Computed values

We ran PET-OMat-S (machine-learned potential) on AlYN2 (P3m1, No. 156) and found that its ΔHf is -1.27 eV/atom.

We ran PBEsol+D3 on β-cristobalite-type GeO2 (I-42d, No. 122) (remark: doubtful) and found that its orientationally averaged effective hole mass (harmonic average) is 6.748 m_e.